First-principles data

compound; symmetry; case; theory; remark; result
MoOI3 adsorbed on Mo(110) already carrying 8.0 O adatoms per square nanometre; -; 1.12 nm² cell; rev-vdW-DF2; the layer rearranges into a higher form than its reference, and a lower one may exist; "nearest-neighbor distance from adsorbate Mo to surface Mo 2.53 angstrom; minimum bond length from adsorbed-species iodine to surface molybdenum 2.86 angstrom; minimum bond length from adsorbed-species oxygen to surface molybdenum 2.07 angstrom; max. Mo-I bond length (adsorbate) 2.86 angstrom; adsorbate Mo–O bond length 2.13 angstrom"
a-Si3N4 surface bearing 4.3 NH2 groups and 4.3 NH groups per nm²; -; "reaction [C4H10O3Si]H* + MoO2Cl2 → [C4H10O3Si]MoO2Cl* + HCl at a full inhibitor layer of butyltrihydroxysilane (bound by Si(nBu)(OH)3 + NH2* → SiC4H11O3* + NH3; 3.4 per nm²), 1.16 nm² cell, gas at 10 Pa"; transition-state theory on ωB97M-V//r2SCAN+rVV10; "not checked against measurements; an unconfirmed saddle; its edge-sharing tetrahedra may be unusually reactive; one patch of a glass that a learned potential made; the slab has a lower form; with estimated vibrations"; "Arrhenius Ea of the reaction from the adsorbed state at 400 °C 0.74 eV; common logarithm of the forward reaction rate coefficient (per second, from the adsorbed state) at 400 °C 7.7; log10 of the reactive uptake coefficient at 400 °C -5.2"
a-InZnO (In:Zn = 1:3); -; "O atom (of a hydroxyl; neighbours Zn at 2.04 Å (which has 5 O), Zn at 2.10 Å (4 O), In at 2.32 Å (6 O); H at 0.970 Å; 0.97 Å from the defect) at interstitial H (charge +1; as a hydroxyl; nearest metals Zn at 2.4 Å, Zn at 2.4 Å, Zn at 2.4 Å, In at 2.5 Å and In at 2.7 Å)"; HSE06 on r2SCAN geometries; "such values missed their lab check; a learned potential made the glass"; "¹⁷O NMR quadrupolar coupling parameter C_Q -5.78 MHz; asymmetry parameter η of the electric field gradient tensor 0.56"
Al(CH3)3F on the γ-TiAl(110) surface terminated by Al; -; -; rev-vdW-DF2; -; "minimum bond length from adsorbed-species fluorine to surface aluminum 1.80 angstrom; max. Al-C bond length (adsorbate) 2.02 angstrom; adsorbate Al–F bond length 1.90 angstrom"
pristine (100) surface of TiN; -; "reaction SiMe3(OMe) → C4H11OSi* + H* (by C-H scission, on the surface's metal atoms; SiMe3(OMe) = methoxytrimethylsilane), 1.16 nm² cell"; rev-vdW-DF2//r2SCAN+rVV10; not checked against measurements; final-state energy with products adsorbed, relative to reactants at infinite separation -0.32 eV
gaseous WCl(NH2); -; name: amidochlorotungsten; B2GP-PLYP-D3(BJ)//ωB97X-D3(BJ); not checked against measurements; vertical photodetachment energy of the anion 1.34 eV
rhombohedral zinc indium gallium oxide (ZnInGaO4); R3m; substitutional Nb impurity at the Zn site (Nb_Zn), ordered model, charge +3, no free-carrier scattering, 1e20 defects/cm³, averaged over directions; PBEsol (partly with r2SCAN force constants) + T-matrix and Boltzmann transport; "the same calculation in r2SCAN missed its lab check on dopants that give free carriers; the real, disordered material conducts heat much less well"; κ_lat at 300 K with the defects modeled as pure mass disorder 22.4 W m-1 K-1
a-Ta2O5 with a surface OH coverage of 4.7 per nm²; -; "bis(ethylcyclopentadienyl)ruthenium adsorbed on a full inhibitor layer of butanethiol (bound by BuSH + OH* → C4H9S* + H2O; 3.1 per nm²), less one molecule per cell,, 1.27 nm² cell"; r2SCAN+rVV10; "one patch of a glass that a learned potential made; the slab has a lower form"; "shortest distance from the molecule's Ru to the surface's H 2.56 angstrom; vertical distance of the precursor's Ru above the undisturbed layer's highest heavy atom -2.0 angstrom; Bader charge of the adsorbate 0.05 e"
amorphous SiO2 with 4.1 OH per nm²; -; "bis(tert-butylimido)bis(dimethylamido)molybdenum adsorbed on a full inhibitor layer of bis(dimethylamino)dimethylsilane (bound by SiMe2(NMe2)2 + H* → SiC4H12N* + C2H7N; 2.1 per nm²), 1.45 nm² cell"; transition-state theory on ωB97M-V//r2SCAN+rVV10; "not checked against measurements; one patch of a glass that a learned potential made; the slab has a lower form; with estimated vibrations"; "log10 of the molecular desorption rate constant in s⁻¹ at 150 °C 10.4; log10 of the molecular desorption rate constant in s⁻¹ at 250 °C 12.2"
reaction Mo(N(CH3)2)2(NH)* + H* → Mo(N(CH3)2)(NH)* + HN(CH3)2* on Mo/N-terminated β-Mo2N(001); -; -; optB88-vdW//rev-vdW-DF2; this method puts whole depositions too far uphill; surface reaction energy ΔE, each adsorbate in its own cell 0.05 eV
a-InGaO (In:Ga = 3:1); -; O atom (neighbours In at 2.11 Å (which has 6 O), In at 2.12 Å (5 O), In at 2.25 Å (5 O), In at 2.26 Å (6 O)), defect-free, quenched sample 1, 1 eV broadening, energy scale calibrated to ZnO's measured peak; r2SCAN with half a core hole; "not checked against measurements; a learned potential made the glass"; "peak absorption cross section at the oxygen K edge (1st peak out of 4) 1.33 Mb; σ_abs at O K-edge peak 2 of 4 0.71 Mb; O K-edge XANES peak cross-section (peak 3 of 4) 0.80 Mb; σ_abs at the 4th of 4 O K-edge maxima 0.42 Mb"
monoclinic As2Se3; -; substitutional P impurity at the As site (P_As), on the 4e site with 3 Se neighbours at a mean 2.42 Å; DD-RSH-CAM; this charge state isn't settled; "shortest P–Se bond length, q = 0 2.28 angstrom; P displacement from the ideal lattice site, charge state 0 0.12 angstrom; shortest P–Se bond length, q = -2 2.27 angstrom; P displacement from the ideal lattice site, charge state -2 0.27 angstrom"
single Mo interstitial in borosilicate glass containing four B per 15 Si atoms; -; charge 0, mean over cells' lowest sites; r2SCAN+rVV10 on r2SCAN geometries; "not checked against measurements; the glass is a bond-switching model"; "heat of solution relative to bulk Mo 4.99 eV; insertion energy relative to an isolated Mo atom -0.99 eV"
wurtzite-type AlN with zinc substituted on 8.33% and vanadium on 4.17% of the cation sites; -; stress-free, one quasi-random Al42Zn4V2N48 cell; GGA-PBEsol; -; "low-frequency dielectric constant for E ⊥ c, clamped cell 9.29; static dielectric constant along c at fixed strain 11.03"
CO adsorbed on (100)-oriented CoSi with Co/Si termination after predeposition of 15.4 Si atoms/nm²; -; 1.17 nm² cell; rev-vdW-DF2; -; "Bader charge on the adsorbate (net) -1.19 e; change in work function due to adsorption 0.38 eV; highest unscaled harmonic adsorbate frequency ω_max 1661 cm⁻¹"
C54 TiSi2(001)/TiSi2(001) interface with 11.9 F atoms/nm²; -; listed from the bottom up, close-packed rows parallel, with a the shortest axis and c the longest; RPBE; "the same calculation in r2SCAN missed its lab check; an idealized interface; the parted faces rebuild; a small or negative work is unsure; a lower structure may exist"; work of separation at the weakest cut 0.13 J/m²
zincblende GaSb; -; interstitial W atom (W_i); HSE; "a lower state may be missing; a charge may not be stable; a further charge may be stable; this method missed its lab check"; maximum stable charge state 2 e
O-deficient, Nd-doped monoclinic HfO2 (P21/c), 18.8% of cation sites holding Nd and 4.69% of O sites empty for charge neutrality; -; stress-free, one quasi-random Hf26Nd6O61 cell; r2SCAN+rVV10; -; "Z*(Nd), mean 4.11 e; Z*(Hf), mean 5.02 e; Z*(O), mean -2.55 e"
NO_ads → N_ads + O_ads on tetragonal-phase WSi2(112), Si-terminated; -; -; optB88-vdW//rev-vdW-DF2; "the same calculation in rev-vdW-DF2 missed its lab check; the surface itself rearranges"; activation energy (Ea) relative to the adsorbed reactant state 0.15 eV
MnP-type NiSi; Pnma; diffusion of Ni-site W via Ni vacancies, path: the lowest for long-range travel along one line; r²SCAN; not checked against measurements; migration barrier Em 2.18 eV
glassy La2O3; -; -; r2SCAN+rVV10; a learned potential made the glass; mass density, ρ 6.22 g/cm3
Ga vacancy decorated with 2 H near the a-Al2O3/a-InGa3Zn2O8 heterointerface; -; 2.2 Å into the amorphous InGa3Zn2O8 from interface 1; r²SCAN; "one site in one model; shallow levels aren't counted; includes a wider rearrangement of the stack"; "most stable defect charge state with the Fermi energy at the amorphous InGa3Zn2O8 valence-band edge 2 e; q(EF = E_CBM), a-InGa3Zn2O8 -1 e"
CoSi2(111) without adsorbates, its outer trilayer consisting of one Co plane between two Si planes; -; intact adsorbed SiH3(NEt2), coverage 0.91 per nm²; r2SCAN on r2SCAN+rVV10 geometries; at best metastable, as a reacted form is lower; post-adsorption work function φ 3.94 eV
CO2 adsorbed on Sc/Si-terminated ScSi(010) (axes c < a < b); -; -; rev-vdW-DF2; the program warned about an electronic state; "minimum bond length from adsorbed-species oxygen to surface scandium 2.24 angstrom; minimum bond length from adsorbed-species carbon to surface silicon 1.85 angstrom; minimum bond length from adsorbed-species carbon to surface scandium 2.58 angstrom; adsorbate O–C bond length 1.37 angstrom"
splitting of chemisorbed CH3CH2CH2 into adsorbed CH3CHCH2 and a hydrogen adatom on Si-terminated NbSi2(10-12); -; -; harmonic transition-state theory on RPBE//rev-vdW-DF2; -; "log10(k1/s⁻¹), forward step, T = 200 °C -3.8; log10(k1/s⁻¹), forward step, T = 300 °C -0.9; log10(k1/s⁻¹), forward step, T = 400 °C 1.2; 300 °C reverse rate constant per site at unit coverages, log10(k/s⁻¹) 3.0"
a free-standing (100) film of 6 cation layers cut from polar orthorhombic (Pca21) HfO2; -; polar axis c, with 1 × (O replaced by 2 Cl) on each face per 25 Å² cell; r2SCAN+rVV10; not checked against measurements; "eff. coordination no., cation layer 1 from the surface, avg. of both faces 5.5; eff. coordination no., cation layer 2 from the surface, avg. of both faces 6.8; eff. coordination no., cation layer 3 from the surface, avg. of both faces 6.8"
Ti diffusion in bulk hcp Ru; -; -; r²SCAN; this method missed its lab check; Em of the substitutional Ti–Ru vacancy pair 2.29 eV
clean, distorted cubic TaN(100) surface; -; "surface Ta atom (bonded to 5 N, and to O of the adsorbate; 0.6 Å below the adsorbate-free surface's top heavy atom) beside reacted CO (turned into CNO (with N from the slab, on Ta)), coverage 0.65 per nm²"; r2SCAN ΔSCF on r2SCAN+rVV10 geometries; "its lab check passed, but had no case like this; the thin slab distorts; the surface is metastable, as it has a lower form; includes a rearrangement of the slab; the slab is probably too thin, so it may be 0.4 eV off; its calibration, in a metal, may not carry over; other products may be lower"; binding energy of the Ta 4f7/2 photoemission line (zero at the Fermi level, calibrated using one measured line) 23.98 eV
O2 as a molecular interstitial in an amorphous oxide with cation composition In:Zn = 1:5; -; -; DD-PBE0; "a learned potential made the glass; not checked against measurements, and a related check on crystals missed"; site-to-site standard deviation of the -1/-2 thermodynamic transition level (sites beside voids) 0.47 eV
aqueous cleavage of the Al-O bond of [Al(OH)3-OSi(OH)3]⁻ (a cluster model of a silicate of Al) by H2O2 (keeping its O-O bond); -; 3 further explicit waters, etchant at 1 mol/L, an alternative to the lowest path found, a path on which the metal first binds the new group; PBE0-D3(BJ)/SMD//B3LYP-D4; "this method missed its lab check; the metal has fewer neighbors than in many solids, so may react far more easily than its film; the metal may hold too few waters; ωB97M-V's barriers on metals are below measured ones; forms with a further bridge, which can be much lower, were left out"; overall free-energy barrier ΔG‡ (25 °C, largest climb from the reactants or any earlier minimum) 81.9 kJ mol⁻¹
GaN etching by aqueous HF2⁻ plus NH4⁺ (cluster Ga(OH)2(H2O)-NHGa(OH)2(H2O), Ga-N bond broken); -; 3 further explicit waters, etchant at 1 mol/L, its parts already together, a path on which the metal first binds the new group; PBE0-D3(BJ)/SMD//B3LYP-D4; "this method missed its lab check; includes the metal's uptake of water; the metal may hold too few waters; forms with a further bridge, which can be much lower, were left out"; "G(reactant complex) − G(separated reactants) at 25 °C -18.7 kJ mol⁻¹; ΔG‡(TS1) vs. separated reactants (Ga–F formation, 25 °C) 10.1 kJ mol⁻¹; ΔG for forming the first intermediate, with the bond unbroken and a new non-water ligand on the metal, from the separate reactants at 25 °C -30.5 kJ mol⁻¹; ΔG(separated reactants → transition state 2) for forming the Ga–F bond at 25 °C -4.6 kJ mol⁻¹; free energy of intermediate 2, with the bond unbroken and a new non-aqua ligand on the metal centre, relative to the isolated reactants at 25 °C -37.0 kJ mol⁻¹; ΔG(TS3, Ga–N cleavage) vs. separated reactants at 25 °C 12.5 kJ mol⁻¹"
reaction Ni(Cp)* → Ni(cyclo[CCHCHCHCH])* + H* on Ni(111); -; -; r2SCAN+rVV10//rev-vdW-DF2; this method puts whole depositions too far uphill; surface reaction energy ΔE, each adsorbate in its own cell 0.00 eV